First-principles data

* orthorhombic FeNiB [#46], (010) surface, thickness t = 10.0 Å: vdW-DF-cx (remark: doubtful: it includes the strain energy of another functional's geometry) surface energy γ 3.51 J/m^2